Simulation summary

According to GAM, Ag substituting for Si in Ru2Si (space group Pnma) (1 in 8) (remark: doubtful: it includes the strain energy of another functional's geometry) has a ΔE_sub of 5.54 eV.